Simulation summary

At the r²SCAN+rVV10 level, the reaction HfCp(NMe2)3 → Hf(C5H5)(NMe2)2* + NMe2* (HfCp(NMe2)3 = (cyclopentadienyl)tris(dimethylamido)hafnium) at a full inhibitor layer of butyltrihydroxysilane (bound by Si(nBu)(OH)3 → SiC4H11O3* + ½ H2; 5.1 per nm²), less one molecule per cell, on Ru(0001) (clean surface) (in-plane cell area 1.57 nm²) (remark: not checked against measurements; from a constrained structure, not a true saddle; the reference layer relaxed to a lower form) shows a transition-state energy relative to the separated reactants of 4.08 eV, an E$_{TS}$ − E$_{IS}$, with the adsorbed state as initial state (IS) of 4.81 eV and a transition-state energy difference between the inhibited and uninhibited surfaces (inhibited − uninhibited, each at its best site) of 6.57 eV.